Computed values

Formula & Space group & Theory & Result \\
\hline
β-RbMnCl$_{3}$·2H$_{2}$O & - & r2SCAN+U & H 1s orbital occupancy per atom 0.4; occupied H 1s band centre relative to the VBM -7.87 eV; Cl 3p orbital occupancy per atom 5.7; occupied Cl 3p band centre relative to the VBM -1.96 eV \\
ZnNiF4 & C2/c & r2SCAN+U shifted to the HSE06 gap & refractive index along the b axis at 589 nm 1.56; refractive index (589 nm, 59° from c) 1.57; index of refraction at 15° to the a-axis for a wavelength of 589 nm 1.57 \\
Ge$_{2}$SnZr$_{5}$ & I4/mcm & r2SCAN & Zr 4d contribution to N(E$_{F}$) in states per eV per Zr atom 1.21; Sn 5s contribution to N(E$_{F}$) in states per eV per Sn atom 0.014; Sn 5p contribution to N(E$_{F}$) in states per eV per Sn atom 0.12; Ge 4s contribution to N(E$_{F}$) in states per eV per Ge atom 0.016; Ge 4p contribution to N(E$_{F}$) in states per eV per Ge atom 0.18 \\
CrMo$_{4}$W$_{5}$ & P4/mmm & r2SCAN & mean Bader atomic volume of tungsten 16.6 Å^3; mean Bader atomic volume of molybdenum 14.9 Å^3; mean Bader atomic volume of chromium 11.3 Å^3 \\